First-principles data

compound  method  incompressibility [GPa]
CaBe2Ge2-type YIr2Si2  r2SCAN  194